{"formula": "tetragonal CuTlTe2", "sg": "I-42d, No. 122", "xc": "SOGGA", "electronic DOS in a window of about ±0.2 eV centered on the Fermi energy [states/eV per atom]": 0.111}
{"formula": "trigonal KLiZrF6", "sg": "P312, No. 149", "xc": "PET-MAD-S 1.6 (machine-learned potential)", "remark": "without LO-TO splitting", "highest Γ-point phonon frequency [1/cm]": 569}
{"formula": "rhombohedral ordered Cd0.5Zn0.5S0.5Se0.5", "sg": "R3m, No. 160", "case": "-3% uniaxial strain along [0001]", "xc": "r2SCAN meta-GGA", "mean transverse strain ε_trans [%]": 0.993}
{"formula": "tetragonal AgCu2AuSn2", "sg": "I4mm, No. 107", "xc": "vdW-DF-cx", "heat of formation [eV per atom]": 0.0}
{"formula": "tetragonal Ga2SiSe", "sg": "I-42d, No. 122", "xc": "HSE06 hybrid DFT", "calculated minimum direct energy gap [eV]": 1.846}
{"formula": "tetragonal Zr2AuCu", "sg": "I4/mmm, No. 139", "xc": "HSE06 hybrid DFT", "heat of formation [eV per atom]": -0.2}
{"formula": "cubic InNbF6", "sg": "Fm-3m, No. 225", "xc": "GW (G0W0 from HSE06)", "calculated minimum direct energy gap [eV]": 7.787}
{"formula": "trigonal ordered Sn0.5Ge1.5C", "sg": "P3m1, No. 156", "xc": "M06-SX", "calculated band gap [eV]": 0.0}
{"formula": "trigonal ordered Sn0.25Ge0.125Si0.625", "sg": "P3m1, No. 156", "xc": "GFN1-xTB (tight binding)", "frequency of the lowest Γ-point optical mode (negative values denote imaginary frequencies) [1/cm]": 28.68}
{"formula": "monoclinic Sr2CaIn3Bi6", "sg": "C2/m, No. 12", "xc": "HISS+SOC", "calculated band gap [eV]": 0.0}
{"formula": "orthorhombic LaMoN3", "sg": "Ama2, No. 40", "xc": "rev-vdW-DF2", "calculated minimum direct energy gap [eV]": 0.996}
{"formula": "ZrPd", "sg": "Cmcm", "xc": "PET-OMat-S (machine-learned potential)", "atomic volume [Å3/atom]": 19}
{"formula": "BaHfV2O8", "sg": "P-3m1", "case": "-1% biaxial strain in the (10-10) plane", "xc": "HSE06 hybrid DFT", "calculated minimum direct energy gap [eV]": 4.576}
{"formula": "tetragonal ordered Al0.5In0.25Ga0.25", "sg": "P4/mmm, No. 123", "xc": "SevenNet-l3i5 (machine-learned potential)", "elastic modulus C11 [GPa]": 53.79, "elastic modulus C12 [GPa]": 58.08, "elastic modulus C13 [GPa]": 46.38, "elastic modulus C33 [GPa]": 60.57, "elastic modulus C44 [GPa]": -11.01}
{"formula": "tetragonal Sb4AlNAs4", "sg": "I-4, No. 82", "xc": "r2SCAN meta-GGA", "frequency of the lowest Γ-point optical mode (negative values denote imaginary frequencies) [1/cm]": 58.81}
{"formula": "monoclinic HfSnS2Se2", "sg": "Cm, No. 8", "case": "-3% uniaxial strain along [001]", "xc": "HSE06+D3(BJ)", "calculated band gap [eV]": 0.4}
{"formula": "ScAsO4", "sg": "I41/a", "xc": "DFT (PBEsol)", "calculated band gap [eV]": 3.4}
{"formula": "orthorhombic Be2AsN3", "sg": "Cmc21, No. 36", "xc": "GW (G0W0 from r²SCAN)", "calculated minimum direct energy gap [eV]": 5.876}
{"formula": "tetragonal Mg3AgZn2", "sg": "P4/mmm, No. 123", "xc": "PET-MAD-S 1.6 (machine-learned potential)", "atomic volume [Å3/atom]": 17}
{"formula": "trigonal Cu2Al3", "sg": "P-3m1, No. 164", "xc": "PET-OMat-S (machine-learned potential)", "maximum zone-centre phonon frequency ω_max of the modelled cell [1/cm]": 343.9}
{"formula": "tetragonal ordered MgSn0.5Ge0.5P2", "sg": "I-4, No. 82", "xc": "PET-OMAD-S (machine-learned potential)", "heat of formation [eV per atom]": -0.3}
{"formula": "cubic Cu3PSe4", "sg": "P-43m, No. 215", "case": "+0.5% biaxial strain in the (001) plane", "xc": "MGGAC", "electronic DOS in a window of about ±0.2 eV centered on the Fermi energy [states/eV per atom]": 0.273}
{"formula": "8H-SiC", "case": "+1.5% uniaxial strain along [1-100]", "xc": "r²SCAN+D3(BJ)-ATM", "calculated minimum direct energy gap [eV]": 3.214, "measured": "unstrained SiC (3C, F-43m): smallest direct gap = 6.0 eV (298 K)"}
{"formula": "trigonal Co3Ag2Ni3", "sg": "P3m1, No. 156", "xc": "DFT (PBEsol)", "frequency of the lowest Γ-point optical mode (negative values denote imaginary frequencies) [1/cm]": 38.95}
{"formula": "monoclinic ordered Cd0.25Hg0.75O", "sg": "Pm, No. 6", "case": "-1% biaxial strain in the (010) plane", "xc": "PET-MAD-S 1.6+D3(BJ) (machine-learned potential)", "frequency of the lowest Γ-point optical mode (negative values denote imaginary frequencies) [1/cm]": 21.85}
{"formula": "ZnSiS3", "sg": "R-3", "xc": "DFT (PBEsol)", "compression modulus [GPa]": 45}
{"formula": "VAu3", "sg": "Pm-3m", "xc": "PBEsol+DMFT", "calculated band gap [eV]": 0.0}
{"formula": "trigonal ordered Ba0.5Sr0.5PdZn", "sg": "P-3m1, No. 164", "xc": "DFT-LDA", "heat of formation [eV per atom]": -0.5}
{"formula": "anti-ThCr2Si2-type Gd2BiO2", "case": "-2% biaxial strain in the (001) plane", "xc": "BLYP+U", "electronic DOS in a window of about ±0.2 eV centered on the Fermi energy [states/eV per atom]": 0.125, "spin polarization around the Fermi energy [%]": -0.96, "maximum local spin moment [μ_B]": 6.847}
{"formula": "orthorhombic Ag2SiS3", "sg": "Cmc21, No. 36", "xc": "r2SCAN meta-GGA", "conduction-band effective mass [m_e]": 0.24}
{"formula": "tetragonal Rb2MgCl2Br2", "sg": "I4/mmm, No. 139", "xc": "LDA+U", "direction-averaged optical dielectric constant": 2.866, "zero-frequency electronic refractive index (directional average)": 1.693, "double refraction (ne − no)": 0.006}
{"formula": "cubic Sr2AuP", "sg": "Fm-3m, No. 225", "xc": "r2SCAN meta-GGA", "conduction-band effective mass [m_e]": 0.17}